DFT results

crystal; symmetry; case; theory; remark; result; observed
PbBiAl2O5F; P4/m; -; HSE06; -; theoretical band gap 2.7 eV; -
MgZnGeSeBrCl3; Pm; -; r2SCAN; -; "G 8 GPa; elastic modulus (E) 19 GPa"; -
Co3Mn4O14; Cc; -; r2SCAN+U+rVV10; -; ΔE_f -1.3 eV per atom; -
Ge3Sb2Se6; C2/m; -; r2SCAN+D4; -; cell volume per atom 26 A^3/atom; -
Cd2BeTe2I2; C2; -; r2SCAN+rVV10; -; theoretical band gap 2.1 eV; -
BaCaSiO4; P2_12_12_1; -; r2SCAN+U, at the ground state's structure; -; Ce(III) 5d level depth below E_C (est.) 1.75 eV; -
Ba2Mg5Ag5; Pmmm; -; r2SCAN; -; ΔE_f -0.2 eV per atom; -
AgFeSe2; Pna2_1; -; r2SCAN; -; incompressibility 57 GPa; -
WMoS4; Pc; -; rev-vdW-DF2; -; cell volume per atom 18 A^3/atom; -
InGaP2; P-42c; without spin polarization; r2SCAN; -; cell volume per atom 23 A^3/atom; -
Li3Zn4NbS8; P-4; -; r2SCAN; -; magnetic moment per atom 0.0 μ_B/atom; -
Cs4Ni6BC27Te8; Pm; -; r2SCAN; -; "ρ 4.28 g/cc; ΔE vs. competing phases 28 meV/atom; energy of cohesion 5.88 eV per atom; N(E_F) 0.11 per eV per atom"; -
Y4Hf5N10; Cm; -; r2SCAN; -; "ρ 8.99 g/cc; ΔE vs. competing phases 44 meV/atom; energy of cohesion 6.99 eV per atom; N(E_F) 0.18 per eV per atom"; -
ZnSn3O7(001) surface; P2/m; -; r2SCAN; may be polar; surface energy σ 1.2 J/m2; -
K2MnAs2O7; P-42_1m; -; r2SCAN+U; -; cell volume per atom 17 A^3/atom; -
TiTaMoC3; Cmcm; -; r2SCAN; -; cell volume per atom 10 A^3/atom; -
Ca4GeTe2; I-42d; -; HSE06; -; theoretical band gap 1.6 eV; -
RbGaO2; Pbca; -; r2SCAN; -; "G 33 GPa; elastic modulus (E) 85 GPa"; -
GaTi8N4; I4/m; -; r2SCAN; -; ΔE_f -1.4 eV per atom; -
TiMo2Sb(001) surface; P4/nmm; -; r2SCAN; on (001), next to Sb; "H2O dissociation barrier starting from the gas-phase molecule at the r2SCAN level 1.79 eV; r2SCAN E_act for H2O_ads dissociation 1.91 eV; r2SCAN transition-state energy for H2O dissociation 1.79 eV; E_ads(dissociated H2O, adjacent fragments, r2SCAN) 1.30 eV"; -
Cu3AsS4; I-42m; -; r2SCAN; -; "ρ 4.51 g/cc; ΔE vs. competing phases 22 meV/atom; energy of cohesion 3.58 eV per atom"; density 4.4 g/cm³ (luzonite)
Li4MgZn2S5; P-4m2; -; r2SCAN; -; theoretical minimum direct energy gap 3.16 eV; -
TiV2N3; Immm; -; r2SCAN; -; ΔE_f -1.5 eV per atom; -
AlF3; Cmmm; -; HSE06; -; theoretical minimum direct energy gap 10.61 eV; AlF3 (R-3c): band gap 11.0 eV (approximate value)
SiTe; R3m; -; rev-vdW-DF2; -; magnetic moment per atom 0.0 μ_B/atom; -
ScIn2Se4; R-3m; -; vdW-DF-cx; -; "ρ 5.17 g/cc; ΔE vs. competing phases 104 meV/atom; N(E_F) 0.54 per eV per atom"; -
BaSbF7; P-1; -; r2SCAN; -; "G 16 GPa; elastic modulus (E) 42 GPa"; -
Co2NiSn3(001) surface; Cmmm; -; r2SCAN; -; electron work function 4.7 eV; -
La16AgIn15O48; P-1; -; r2SCANh; -; cell volume per atom 14 A^3/atom; -
Mn5FeCo6; Cmmm; -; r2SCAN; -; "G 115 GPa; elastic modulus (E) 291 GPa"; -
KSi3P2; C2/m; -; r2SCAN+rVV10; -; "G 35 GPa; elastic modulus (E) 88 GPa"; -
β-OsP4; P-1; -; r2SCAN; -; "G 126 GPa; elastic modulus (E) 304 GPa"; -